DFT results

Within r²SCAN, the (110) surface plane of Ca3SnTe4 in P4/mmm is found to have a surface energy per unit area of 0.30 J/m^2. The (0001) surface plane of PbSb2O6-type CaSb2O6 in P-31m was studied in r²SCAN (remark: may be polar), where its surface energy per unit area equals 2.23 J/m^2.